Calculated properties

crystal; space group; method; onset of strong absorption (10 per μm) [eV]; reflectance at 589 nm [%]; refractive index at 589 nm; extinction coefficient at 589 nm; refractive index at 193 nm; extinction coefficient at 193 nm
Cd2O7Ta2; C2/m; DFT (PBEsol); 3.944; 13.23; 2.143; 0.000; 2.245; 0.972
Ga5N8Sc3; I-4m2; LAK; 4.218; 17.75; 2.456; 0.000; 2.564; 1.813
PtS2Se2Sn; C2/m; HSE06+D3; 2.167; 35.12; 3.878; 0.340; 2.159; 1.716
Ta4SeS11; Pm; MVS; 1.694; 37.74; 4.035; 0.757; 2.111; 2.181